Computed values

- an isolated pair of neutral F and K atoms, lowest electronic state found, classical scattering by the repulsive part of the potential, by centre-of-mass energy: scalar-relativistic CCSD(T) (remark: not checked against measurements) momentum-transfer cross section (at 100 eV) 2.23 Å², momentum-transfer cross section (at 300 eV) 1.28 Å², momentum-transfer cross section (at 1000 eV) 0.595 Å², momentum-transfer cross section (at 3000 eV) 0.237 Å²
- (101) surface of α-cristobalite SiO$_2$ with a single-silanol density of 4.9 nm⁻², C atom (in C12H31AlN3; bonded to 3 H and C; 1.8 Å above the adsorbate-free surface's top heavy atom; one of 3 alike) of reacted Al(NEt2)3 (turned into C12H31AlN3 (with H from the slab, on O)), coverage 0.61 per nm²: r²SCAN on r²SCAN+rVV10 geometries (remark: other products may be lower) Bader charge of C (ground state) -0.03 e, Bader charge of C (with the core hole, counting its charge) -1.13 e, adsorbate's gain of Bader electrons with the core hole (which overstates the charge transfer) 0.05, range of the initial-state C 1s shifts over the like atoms (highest less lowest) 0.16 eV
- MoI* + H* → Mo* + HI* on Mo(111): RPBE//rev-vdW-DF2 (remark: this method puts whole depositions too far uphill) reaction energy (each species adsorbed separately) 2.32 eV
- carbon (Fd$\bar{3}$m, cubic), substitutional Co atom: hybrid DFT (HSE06) (remark: this method missed its lab check on levels) zero phonon line (hole capture at charge -1) 3.27 eV, relaxation energy (hole capture at charge -1) 0.22 eV, mean phonon energy (hole capture at charge -1) 100 meV, lower bound on the Huang Rhys factor (hole capture at charge -1) 2.2, classical barrier to nonradiative capture (hole capture at charge -1) 10.76 eV, emission peak if radiative (hole capture at charge -1) 3.05 eV